First-principles data

| compound | symmetry | case | measured | method | remark | result |
|---|---|---|---|---|---|---|
| t-Te | - | -1% biaxial strain parallel to (0001) | unstrained Te (hexagonal, P3121): band gap 0.34 eV | PBE+D4 | doubtful: the gap is so narrow that the bands may be crossed or inverted | theoretical smallest direct gap 0.124 eV |
| Ru2PtAg | P3m1 | +3% biaxial strain in the (0001) plane, other dimensions held | - | PET-MAD-S 1.6 (machine-learned potential) | - | energy relative to the unstrained cell 43.22 meV/atom; mean in-plane stress, positive in tension 14.26 GPa |
| Fe2PBr | R-3m | at 9 GPa | - | GGA-PBEsol | - | change in volume -6.394 % |
| CdZnW$_{2}$O$_{8}$ | P2, no. 3 | - | - | GGA-PBEsol | doubtful: it includes the strain energy of another functional's geometry | formation energy -2.10 eV/atom |